Computed values

At the SOGGA level, a (100) slab of tetragonal Sb1 Si1 Ti1 (space group #129) (t_film = 5.4 Å) (remark: doubtful: it includes the strain energy of another functional's geometry) shows a surface energy of 1.84 J m-2. According to DFT-r2SCAN, Sr3Ag9Zn2 (space group Immm) has a lattice parameter a of 4.663 Å, a b lattice parameter of 10.06 Å and a lattice parameter c of 13.32 Å.